First-principles data

Within r2SCAN ΔSCF on r2SCAN+rVV10 geometries, a C atom (in C6H17HfN2; bonded to 3 H and N; 3.9 Å above the adsorbate-free surface's top heavy atom) of the adsorbed product of the step O-Hf(NEtMe)3* + H2 → O-HfH(NEtMe)2* + HNEtMe (earlier: Hf(NEtMe)4 binds at O-H and loses NEtMe as HNEtMe) on (101) face of alpha-cristobalite SiO₂ carrying 4.9 hydroxyls per square nanometre as single silanols (surface coverage 0.61 nm⁻²) (remark: not checked against measurements; the product may have lower forms) is found to have a binding-energy offset of the C 1s photoemission line from that of C bonded to one N and 3 H in Hf(NMeEt)4 gas of -0.05 eV, a C 1s binding energy shift excluding final-state screening, with respect to C bonded to 3 H and N in gas-phase TEMAHf of 0.30 eV and a C 1s final-state shift vs. C bonded to 3 H and N in TEMAHf vapor of -0.35 eV.